Computed values

Q: What does ωB97M-V/C-PCM//B3LYP-D4 give for the aqueous cleavage of the Si-O bond of Si(OSiH3)(OH)2-OSiH3 (a cluster model of SiO2) by NH2OH (by its O) (3 further explicit waters, etchant at 1 mol/L, associative path) (remark: this method missed its lab check)?
A: The Gibbs energy of the reactant complex relative to the separated reactants (25 °C) is 30.8 kJ/mol, the Gibbs energy of the first transition state relative to the separated reactants (Si-O forms, 25 °C) is 53.8 kJ/mol, the Gibbs energy of the intermediate relative to the separated reactants (adduct, 25 °C) is 41.1 kJ/mol, the Gibbs energy of the second transition state relative to the separated reactants (Si-O breaks, 25 °C) is 97.7 kJ/mol and the Gibbs energy of the product complex relative to the separated reactants (25 °C) is 48.3 kJ/mol.

Task: estimate the r²SCAN result for an O dangling bond (backed by one Si) with added H near the interface of SiO2 on Si0.75Ge0.25(110) strained to Si (5.8 Å into the amorphous SiO2 from interface 1) (remark: one site in one model; a lower structure may be missing; the same calculation in HSE06 missed its lab check).
Answer: binding energy (positive if bound) relative to a free H atom (Fermi level at the VBM of Si0.75Ge0.25) 4.49 eV, binding energy (positive if bound) relative to a free H atom (Fermi level at mid-gap of Si0.75Ge0.25) 4.22 eV and binding energy (positive if bound) relative to a free H atom (Fermi level at the CBM of Si0.75Ge0.25) 3.94 eV

Q: What does r²SCAN+rVV10 give for bis(ethylcyclopentadienyl)ruthenium adsorbed on a full inhibitor layer of CF3COOH (bound by CF3COOH → C2O2F3* + ½ H2; 6.3 per nm²), less one molecule per cell, on bare Ru(0001) (1.57 nm² cell) (remark: the inhibitors move aside, over an unknown barrier)?
A: The shortest distance from the molecule's H to an inhibitor's F is 2.40 Å, the height of the precursor's Ru above the undisturbed layer's top heavy atom is 3.2 Å and the net Bader charge of the adsorbed molecule is 0.37 e.

Task: estimate the ωB97M-V//ωB97X-D3(BJ) result for SnCl₂(NH₂)⁺ → SnCl₂⁺ + NH₂ (gas phase) (remark: not checked against measurements).
Answer: dissociation energy at 0 K 3.21 eV